## Si7C in P3m1, +1.6% uniaxial strain along [11-20], other dimensions held
PW91 results
remark: doubtful: it includes the strain energy of another functional's geometry
total energy per atom referenced to zero strain: 1.868 meV per atom

## B2 TiZn in Pm-3m, +1.6% biaxial strain in the (001) plane, other dimensions held
WC results
total energy per atom referenced to zero strain: 6.021 meV per atom
average of the two in-plane principal stresses (tension taken as positive): 3.958 GPa

## Ni3Cu2Al5 in P4/mmm, -1.5% uniaxial strain along [110]
PBE results
remark: doubtful
total energy per atom referenced to zero strain: 1.457 meV per atom

## Ge3Si3N8 in P-6, -3% biaxial strain in the (0001) plane, other dimensions held
PET-OMat-S (machine-learned potential) results
total energy per atom referenced to zero strain: 32.72 meV per atom
average of the two in-plane principal stresses (tension taken as positive): -15.56 GPa

## SnCSi2O8 in C2, -0.75% biaxial strain in the (001) plane
PBE results
total energy per atom referenced to zero strain: 0.492 meV per atom
average of the two in-plane principal stresses (tension taken as positive): -0.475 GPa

## wurtzite InSb in P63mc, +1.6% uniaxial strain along [1-100]
PBE results
total energy per atom referenced to zero strain: 1.367 meV per atom
uniaxial stress σ (positive in tension): 0.815 GPa

## FeCoAl2As2 in R-3m, -2% biaxial strain in the (11-20) plane
MACE-MPA-0 (machine-learned potential) results
total energy per atom referenced to zero strain: 5.031 meV per atom
average of the two in-plane principal stresses (tension taken as positive): -2.787 GPa

## Zn4AlVO8 in P2/m, +1.6% uniaxial strain along [001]
PBE results
total energy per atom referenced to zero strain: 1.236 meV per atom
uniaxial stress σ (positive in tension): 2.809 GPa

## post-perovskite calcium iridate, +1.6% biaxial strain in the (001) plane, other dimensions held
PBEsol results
remark: doubtful
total energy per atom referenced to zero strain: 6.910 meV per atom

## Fe3CoPt4 in C2/m, +1% uniaxial strain along [001]
EAM (force field) results
total energy per atom referenced to zero strain: 0.641 meV per atom
uniaxial stress σ (positive in tension): 1.620 GPa

## Al3InN4 in I4/mmm, +2.4% uniaxial strain along [001]
PBEsol results
total energy per atom referenced to zero strain: 4.926 meV per atom
uniaxial stress σ (positive in tension): 6.782 GPa

## PdAu in R-3m, -0.5% biaxial strain in the (0001) plane
PET-MAD-S 1.6 (machine-learned potential) results
total energy per atom referenced to zero strain: 0.443 meV per atom
average of the two in-plane principal stresses (tension taken as positive): -0.851 GPa

## wurtzite aluminium arsenide, +1.5% biaxial strain in the (0001) plane
SevenNet-0 (machine-learned potential) results
total energy per atom referenced to zero strain: 4.476 meV per atom
average of the two in-plane principal stresses (tension taken as positive): 1.977 GPa

## MnP-type nickel monosilicide, +1.6% biaxial strain in the (001) plane
MACE-MPA-0 (machine-learned potential) results
total energy per atom referenced to zero strain: 4.623 meV per atom
average of the two in-plane principal stresses (tension taken as positive): 3.717 GPa

## La2YAl3O9 in Cmmm, -0.8% biaxial strain in the (001) plane
MACE-MPA-0 (machine-learned potential) results
total energy per atom referenced to zero strain: 1.641 meV per atom
average of the two in-plane principal stresses (tension taken as positive): -3.071 GPa

## In6TeS2Se3, sheet, -1.2% biaxial strain in its plane
PET-MAD-S 1.6 (machine-learned potential) results
total energy per atom referenced to zero strain: 2.302 meV per atom
average in-plane stress (tensile positive): -0.909 N/m

## orthorhombic nickel monogermanide, +1.5% shear strain between [100] and [010]
PET-MAD-S 1.6 (machine-learned potential) results
total energy per atom referenced to zero strain: 0.985 meV per atom
shear component of the stress tensor: 1.602 GPa

## Ga3V3N8 in P-6, +3% uniaxial strain along [0001], other dimensions held
MACE-MPA-0 (machine-learned potential) results
total energy per atom referenced to zero strain: 7.925 meV per atom
uniaxial stress σ (positive in tension): 6.220 GPa

## Cs6OBr4 in R-3c, -2.25% biaxial strain in the (10-10) plane
SCAN results
total energy per atom referenced to zero strain: 3.742 meV per atom
average of the two in-plane principal stresses (tension taken as positive): -0.594 GPa

## ordered Sn0.75Si0.25O2 in R-3, -0.5% biaxial strain in the (0001) plane
MACE-MPA-0 (machine-learned potential) results
total energy per atom referenced to zero strain: 0.866 meV per atom
average of the two in-plane principal stresses (tension taken as positive): -2.712 GPa

## HfSiC2 in P6_3mc, +0.5% biaxial strain in the (10-10) plane
PBE+SOC results
total energy per atom referenced to zero strain: 0.651 meV per atom
average of the two in-plane principal stresses (tension taken as positive): 1.549 GPa

## ordered Bi2PTe2.5Se0.5 in P3m1, +2% biaxial strain in the (10-10) plane
PBEsol results
total energy per atom referenced to zero strain: 5.358 meV per atom
average of the two in-plane principal stresses (tension taken as positive): 1.403 GPa

## ordered Sc0.8In0.2N in I4/mmm, +0.75% biaxial strain in the (001) plane
PBE results
total energy per atom referenced to zero strain: 1.450 meV per atom
average of the two in-plane principal stresses (tension taken as positive): 2.754 GPa

## ordered In0.5Ga0.5Se0.75Te0.25 in P3m1, +1.5% biaxial strain in the (0001) plane, other dimensions held
PBE+D3(BJ) results
total energy per atom referenced to zero strain: 2.978 meV per atom
average of the two in-plane principal stresses (tension taken as positive): 1.141 GPa

## ordered Zr0.5Ti0.5O2 in Pmma, -4.5% biaxial strain in the (001) plane
AM05 results
total energy per atom referenced to zero strain: 42.86 meV per atom
average of the two in-plane principal stresses (tension taken as positive): -11.84 GPa

## WZ indium monoarsenide, +0.5% biaxial strain in the (11-20) plane
LDA results
total energy per atom referenced to zero strain: 0.456 meV per atom
average of the two in-plane principal stresses (tension taken as positive): 0.536 GPa

## Ag3Cu3Al2 in R-3m, -3.6% biaxial strain in the (0001) plane, other dimensions held
MACE-MPA-0 (machine-learned potential) results
total energy per atom referenced to zero strain: 35.78 meV per atom
average of the two in-plane principal stresses (tension taken as positive): -11.95 GPa

## SnWO5 in Pm, -2.4% uniaxial strain along [001]
SevenNet-l3i5 (machine-learned potential) results
total energy per atom referenced to zero strain: 2.419 meV per atom
uniaxial stress σ (positive in tension): -2.241 GPa

## GaAl2As3 in Imm2, +1% biaxial strain in the (001) plane
GFN1-xTB (tight binding) results
total energy per atom referenced to zero strain: 1.086 meV per atom
average of the two in-plane principal stresses (tension taken as positive): 0.773 GPa

## Pb3HfTi2O9 in P-3m1, -1% biaxial strain in the (10-10) plane
PBE results
total energy per atom referenced to zero strain: 2.257 meV per atom
average of the two in-plane principal stresses (tension taken as positive): -2.550 GPa

## W3MoS4Se4 in Cm, +3% shear strain between [001] and [010]
PBE+D3(BJ) results
total energy per atom referenced to zero strain: 4.574 meV per atom
shear component of the stress tensor: 2.625 GPa

## Bi2Sb in C2/m, +2% uniaxial strain along [001], other dimensions held
PBEsol results
total energy per atom referenced to zero strain: 2.609 meV per atom
uniaxial stress σ (positive in tension): 1.232 GPa